DFT results

| Formula | Space group | experiment | Method | Formation energy from the elements [eV atom⁻¹] |
|---|---|---|---|---|
| Cu3GeNa6O12Ti2 | P-1 | - | r2SCAN+U | -2.00 |
| KSr2BiTi4O12 | Pmm2 | - | r²SCAN | -3.05 |
| Na2O5Si2 | P21/c | formation enthalpy -2473.6 kJ/mol (monoclinic, 298 K) | r²SCAN | -2.73 |
| CsLiBe2I3Br3 | P1 | - | r2SCAN+rVV10 | -1.25 |